First-principles data

triclinic Sr2Sc2(B2O5)(BO3)2 (P-1, #2), O vacancy, site 2i at 0.04 0.24 0.56 by DD-RSH-CAM => transition level (2+/0) above E_v 5.38 eV, transition level (2+/0) below E_c 3.32 eV, acceptor level (0/1−) above E_v 7.22 eV, acceptor level (0/1−) below E_c 1.48 eV, double acceptor level (1−/2−) above E_v 7.39 eV, double acceptor level (1−/2−) below E_c 1.31 eV
monoclinic Mg2ZnS3 (Cc, #9), Al at the Mg position, site 4a at 0 0.08 0 by HSE06 hybrid DFT (remark: further charges may be stable) => transition level (1+/1−) above E_v 3.92 eV, transition level (1+/1−) below E_c 0.18 eV
BiSiSe3 (R-3), Bi vacancy by HSE06 hybrid DFT => triple acceptor level (2−/3−) above E_v 0.20 eV, triple acceptor level (2−/3−) below E_c 1.10 eV
monoclinic HfZrO4 (P21, #4), B at the Zr position by HSE06 hybrid DFT => transition level (3+/1+) above E_v 1.26 eV, transition level (3+/1+) below E_c 4.48 eV, transition level (1+/1−) above E_v 1.42 eV, transition level (1+/1−) below E_c 4.31 eV
Ba2LaNbO6 (C2/m), Zr on La's site by HSE06 hybrid DFT => double donor level (2+/1+) above E_v 0.57 eV, double donor level (2+/1+) below E_c 4.01 eV
hexagonal Sc2(SeO3)3 (P63/m, #176), C at the O position, site 12i at 0.17 0.75 0.58 by DD-RSH-CAM (remark: further charges may be stable) => transition level (4+/2+) above E_v 2.57 eV, transition level (4+/2+) below E_c 5.43 eV, double donor level (2+/1+) above E_v 3.18 eV, double donor level (2+/1+) below E_c 4.81 eV, donor level (1+/0) above E_v 4.10 eV, donor level (1+/0) below E_c 3.89 eV
AlAs, C at the As position adjacent to an As vacancy by HSE06 hybrid DFT => transition level (2+/0) above E_v 0.62 eV, transition level (2+/0) below E_c 1.47 eV, transition level (0/2−) above E_v 1.70 eV, transition level (0/2−) below E_c 0.39 eV
trigonal CaAs2O6 (P-31m, #162), As vacancy by r²SCAN with HSE06 band edges => transition level (4−/5−) above E_v 5.49 eV, transition level (4−/5−) below E_c 0.22 eV
triclinic RuMo2Se4 (P-1, #2), Cl at the Se position, site 2i at 0.28 0.79 0.78 by HSE06 hybrid DFT => donor level (1+/0) above E_v 0.88 eV, donor level (1+/0) below E_c 0.03 eV
tetragonal SnO, Ga at the Sn position adjacent to an O vacancy by HSE06 hybrid DFT => transition level (1+/1−) above E_v 0.54 eV, transition level (1+/1−) below E_c 0.07 eV
chalcopyrite MgSiAs2 (I-42d, #122), Si interstitial by r²SCAN with HSE06 band edges (remark: further charges may be stable) => transition level (2+/0) above E_v 0.56 eV, transition level (2+/0) below E_c 1.25 eV
beta-PbO (Pbcm), interstitial Pb by HSE06 hybrid DFT (remark: further charges may be stable) => transition level (4+/3+) above E_v 0.46 eV, transition level (4+/3+) below E_c 2.49 eV, triple donor level (3+/2+) above E_v 0.54 eV, triple donor level (3+/2+) below E_c 2.41 eV, double donor level (2+/1+) above E_v 2.12 eV, double donor level (2+/1+) below E_c 0.84 eV